Compound  Space group  Case  Theory  Remark  Result
Mg$_2$Rh$_5$SiB$_2$  P4/mbm, no. 127  (110) slab  r2SCAN  -  surface energy 2.03 J/m2
RuCuBe2  P4/mmm  (210) surface  r2SCAN  -  surface energy 2.88 J/m2
CaNb$_2$O$_4$  Pbcm, no. 57  -  r2SCAN  with a line 84% as strong at 446 cm⁻¹  strongest infrared line 636 cm⁻¹
olivine-type LiScGeO$_4$  -  (010) slab  r2SCAN+rVV10  about 0.7 eV less on a face of like energy  semilocal electron affinity 2.56 eV; semilocal ionisation energy 7.27 eV
TiW$_2$O$_8$  C2/c, no. 15  (110) slab  r2SCAN  -  ionization potential 9.44 eV
Pr$_2$Au$_5$Zn$_5$  Cmmm, no. 65  -  r2SCAN+rVV10  4f moments left out  magnetic moment 0.00 μB/atom
TiTa$_2$C$_3$  Immm, no. 71  dilute As impurity  r2SCAN  -  heat of solution of As 2.59 eV; heat of solution of As at saturation 3.40 eV; change of volume by one atom of As 13.1 Å³
HfGeSe  P4/nmm  (001) surface  r2SCAN+rVV10  -  work function 4.72 eV
La$_2$Pd$_4$Al$_3$  Cmce, no. 64  (150) slab  r2SCAN  -  surface energy 1.16 J/m2
HgZn2Te3  Cc  gap: HSE06, wavelength: 589, thickness: 500  r2SCAN+rVV10  -  calculated Kane energy of the transition across the least direct gap 12.86 eV
CoGa$_2$Al$_6$  P$\bar{6}$2m, no. 189  -  r2SCAN  -  formation energy -0.12 eV/atom
Sc$_2$AgIn  Fm$\bar{3}$m, no. 225  -  r2SCAN  -  volume 21.3 Å³/atom
MgBeTe$_2$  I$\bar{4}$2d, no. 122  -  r2SCAN+rVV10  -  magnetic moment 0.00 μB/atom
Ir3Te8  R-3  (21-31) surface  r2SCAN+rVV10  -  work function 4.94 eV
Bi$_{11}$MnF$_{36}$  C2, no. 5  (10$\bar{1}$) slab  r2SCAN  perhaps lowered by a distortion  surface energy 0.46 J/m2
CdIn$_2$F$_4$  I4/mmm, no. 139  -  DD-RSH-CAM with spin-orbit coupling  -  calculated excess of the least direct gap over the band gap by DD-RSH-CAM 0.93 eV
Zr4AlC3  P63/mmc  dilute F solute  PBEsol  -  heat of solution of F on C's site -3.63 eV; heat of solution of F on C's site at saturation 0.96 eV; change of volume by one atom of F on C's site -0.9 Å³
HgCd$_2$Te$_3$  Cc, no. 9  -  the study of doping limits (r2SCAN+rVV10, against HSE06's band edges)  -  n-type doping limit below the conduction-band bottom -0.16 eV; p-type doping limit above the valence-band top -0.23 eV
Mg7Ga16SnTe16Se16  C2  -  HSEsol  -  calculated band gap with spin-orbit coupling 1.88 eV; density 4.92 g/cm³; energy above competing phases 45 meV/atom
ZnZrN2  I41/amd  (001) surface  r2SCAN  -  ionization potential 3.49 eV
SrCa$_2$O$_3$  P$\bar{3}$m1, no. 164  -  HSE06  -  formation energy -2.90 eV/atom
CePt2Si2  P4/nmm  -  r2SCAN  -  volume 17.8 Å³/atom
Mg2GeSiN4  Pmn21  -  r2SCAN  -  electronic permittivity by r2SCAN 4.39
Ta$_3$ZnN  Cmcm, no. 63  -  r2SCAN  -  density 14.60 g/cm³; energy above competing phases 80 meV/atom; cohesive energy 6.65 eV/atom; states at Fermi level 0.34 per eV per atom